| Formula | Symmetry | Theory | Remark | Result |
|---|---|---|---|---|
| trigonal Hf₃S₄Se₂ | P31m, trigonal | r2SCAN+rVV10 | doubtful: it includes the strain energy of another functional's geometry | E_f -1.77 eV per atom |
| InB4PSbAs3 | P1 | HSE06 | doubtful: it includes the strain energy of another functional's geometry | enthalpy of mixing ΔH_mix from the I-4 end members InB₄PSb₄ and InB₄PAs₄ 20.62 meV/atom |